Simulation summary

Sr2ZrHfO6 in Amm2 by r²SCAN (remark: doubtful: the result may have an error that comes from the set-up or the analysis) -> electron effective mass m* 0.65 mₑ